Computed values

1. Sc4AlO3 [P63/mmc]: r²SCAN plasma frequency anisotropy ωp,mid/ωp,max along the principal axes 1, integrated solar absorptance A_sol of an optically flat surface 33 %, visible light transmittance of a film 10 nm thick 44 %, plasmonic quality factor −ε1/ε2 at 633 nm 1.16, optical reflectance for 633 nm light 71 %, ΔR between polarizations at 633 nm 7 points
2. CuSF [P-1]: r²SCAN plasma frequency anisotropy ωp,mid/ωp,max along the principal axes 0.62, integrated solar absorptance A_sol of an optically flat surface 60 %, visible light transmittance of a film 10 nm thick 77 %, plasmonic quality factor −ε1/ε2 at 633 nm 0.38, optical reflectance for 633 nm light 35 %, ΔR between polarizations at 633 nm 17 points
3. CaAl [Cmcm]: r²SCAN plasma frequency anisotropy ωp,mid/ωp,max along the principal axes 0.48, integrated solar absorptance A_sol of an optically flat surface 38 %, plasmonic quality factor −ε1/ε2 at 1064 nm 0.00, optical reflectance for 1064 nm light 67 %, ΔR between polarizations at 1064 nm 32 points
4. YMnC2 [Cmcm]: r²SCAN plasma frequency anisotropy ωp,mid/ωp,max along the principal axes 0.99, integrated solar absorptance A_sol of an optically flat surface 54 %, visible light transmittance of a film 10 nm thick 28 %, plasmonic quality factor −ε1/ε2 at 633 nm 0.00, optical reflectance for 633 nm light 44 %, ΔR between polarizations at 633 nm 24 points
5. ScW4C5 [P63/mmc]: r²SCAN plasma frequency anisotropy ωp,mid/ωp,max along the principal axes 1, integrated solar absorptance A_sol of an optically flat surface 57 %, visible light transmittance of a film 10 nm thick 35 %, plasmonic quality factor −ε1/ε2 at 633 nm 0.00, optical reflectance for 633 nm light 37 %, ΔR between polarizations at 633 nm 1 points
6. Tl3TaSe2 [R3m]: r2SCAN+rVV10 plasma frequency anisotropy ωp,mid/ωp,max along the principal axes 1, integrated solar absorptance A_sol of an optically flat surface 36 %, visible light transmittance of a film 10 nm thick 47 %, plasmonic quality factor −ε1/ε2 at 633 nm 0.61, optical reflectance for 633 nm light 54 %, ΔR between polarizations at 633 nm 41 points
7. 1T-Nb2CS2 [P-3m1]: r²SCAN plasma frequency anisotropy ωp,mid/ωp,max along the principal axes 1, integrated solar absorptance A_sol of an optically flat surface 53 %, visible light transmittance of a film 10 nm thick 40 %, plasmonic quality factor −ε1/ε2 at 633 nm 0.00, optical reflectance for 633 nm light 32 %, ΔR between polarizations at 633 nm 17 points
8. Hf4CN3 [P63mc]: r²SCAN plasma frequency anisotropy ωp,mid/ωp,max along the principal axes 1, integrated solar absorptance A_sol of an optically flat surface 40 %, visible light transmittance of a film 10 nm thick 47 %, plasmonic quality factor −ε1/ε2 at 532 nm 0.38, optical reflectance for 532 nm light 48 %, ΔR between polarizations at 532 nm 4 points
9. Ir3In3Ge4 [Im-3m]: r²SCAN plasma frequency anisotropy ωp,mid/ωp,max along the principal axes 1, integrated solar absorptance A_sol of an optically flat surface 48 %, visible light transmittance of a film 10 nm thick 38 %, plasmonic quality factor −ε1/ε2 at 633 nm 0.00, optical reflectance for 633 nm light 40 %, ΔR between polarizations at 633 nm 0 points
10. Li3Cd [Pm-3m]: r²SCAN plasma frequency anisotropy ωp,mid/ωp,max along the principal axes 1, integrated solar absorptance A_sol of an optically flat surface 10 %, visible light transmittance of a film 10 nm thick 50 %, plasmonic quality factor −ε1/ε2 at 633 nm 4.19, optical reflectance for 633 nm light 90 %, ΔR between polarizations at 633 nm 0 points
11. Rh2Ir [Cmcm]: r²SCAN plasma frequency anisotropy ωp,mid/ωp,max along the principal axes 0.94, integrated solar absorptance A_sol of an optically flat surface 19 %, visible light transmittance of a film 10 nm thick 10 %, plasmonic quality factor −ε1/ε2 at 633 nm 0.95, optical reflectance for 633 nm light 79 %, ΔR between polarizations at 633 nm 5 points
12. Si3C [P-4m2]: r2SCAN+rVV10 plasma frequency anisotropy ωp,mid/ωp,max along the principal axes 1, integrated solar absorptance A_sol of an optically flat surface 70 %, visible light transmittance of a film 10 nm thick 63 %, plasmonic quality factor −ε1/ε2 at 1064 nm 0.00, optical reflectance for 1064 nm light 27 %, ΔR between polarizations at 1064 nm 3 points
13. Ge2Se3 [R-3m]: r²SCAN plasma frequency anisotropy ωp,mid/ωp,max along the principal axes 1, integrated solar absorptance A_sol of an optically flat surface 53 %, visible light transmittance of a film 10 nm thick 32 %, plasmonic quality factor −ε1/ε2 at 633 nm 0.00, optical reflectance for 633 nm light 42 %, ΔR between polarizations at 633 nm 2 points
14. CuAl3 [Cmcm]: r²SCAN plasma frequency anisotropy ωp,mid/ωp,max along the principal axes 0.85, integrated solar absorptance A_sol of an optically flat surface 25 %, visible light transmittance of a film 10 nm thick 13 %, plasmonic quality factor −ε1/ε2 at 350 nm 1.29, optical reflectance for 350 nm light 74 %, ΔR between polarizations at 350 nm 2 points
15. NbSe2 [P63/mmc]: r²SCAN plasma frequency anisotropy ωp,mid/ωp,max along the principal axes 1, integrated solar absorptance A_sol of an optically flat surface 65 %, plasmonic quality factor −ε1/ε2 at 1064 nm 0.00, optical reflectance for 1064 nm light 21 %, ΔR between polarizations at 1064 nm 2 points
16. Co3GeSi5 [Cmce]: r²SCAN plasma frequency anisotropy ωp,mid/ωp,max along the principal axes 0.99, integrated solar absorptance A_sol of an optically flat surface 46 %, visible light transmittance of a film 10 nm thick 50 %, plasmonic quality factor −ε1/ε2 at 555 nm 0.00, optical reflectance for 555 nm light 29 %, ΔR between polarizations at 555 nm 1 points
17. Sr2CaLaIr [P4/mmm]: r²SCAN plasma frequency anisotropy ωp,mid/ωp,max along the principal axes 1, integrated solar absorptance A_sol of an optically flat surface 43 %, visible light transmittance of a film 10 nm thick 41 %, plasmonic quality factor −ε1/ε2 at 633 nm 0.26, optical reflectance for 633 nm light 55 %, ΔR between polarizations at 633 nm 12 points
18. Ba4FeZnN2 [P4/mmm]: r²SCAN plasma frequency anisotropy ωp,mid/ωp,max along the principal axes 1, integrated solar absorptance A_sol of an optically flat surface 59 %, visible light transmittance of a film 10 nm thick 45 %, plasmonic quality factor −ε1/ε2 at 633 nm 0.00, optical reflectance for 633 nm light 41 %, ΔR between polarizations at 633 nm 6 points
19. MnPtAs [F-43m]: r²SCAN plasma frequency anisotropy ωp,mid/ωp,max along the principal axes 1, integrated solar absorptance A_sol of an optically flat surface 52 %, visible light transmittance of a film 10 nm thick 35 %, plasmonic quality factor −ε1/ε2 at 633 nm 0.00, optical reflectance for 633 nm light 35 %, ΔR between polarizations at 633 nm 0 points
20. SnBi8Se [I4]: r2SCAN+rVV10 (remark: only rough, in a semimetal) plasma frequency anisotropy ωp,mid/ωp,max along the principal axes 1
21. KLiZnSbP [P4/nmm]: r²SCAN plasma frequency anisotropy ωp,mid/ωp,max along the principal axes 1, integrated solar absorptance A_sol of an optically flat surface 50 %, plasmonic quality factor −ε1/ε2 at 1064 nm 1.98, optical reflectance for 1064 nm light 65 %, ΔR between polarizations at 1064 nm 65 points
22. Ni2RhIr2 [C2/m]: r2SCAN+rVV10 plasma frequency anisotropy ωp,mid/ωp,max along the principal axes 0.97, integrated solar absorptance A_sol of an optically flat surface 22 %, visible light transmittance of a film 10 nm thick 10 %, plasmonic quality factor −ε1/ε2 at 633 nm 0.74, optical reflectance for 633 nm light 77 %, ΔR between polarizations at 633 nm 1 points
23. La8Pt3Te5 [R-3m]: r²SCAN plasma frequency anisotropy ωp,mid/ωp,max along the principal axes 0.90, integrated solar absorptance A_sol of an optically flat surface 64 %, visible light transmittance of a film 10 nm thick 65 %, plasmonic quality factor −ε1/ε2 at 633 nm 0.00, optical reflectance for 633 nm light 20 %, ΔR between polarizations at 633 nm 1 points
24. Cu2Ge3As2Te2 [Cmc21]: r2SCAN+rVV10 (remark: only rough, in a semimetal) plasma frequency anisotropy ωp,mid/ωp,max along the principal axes 0.69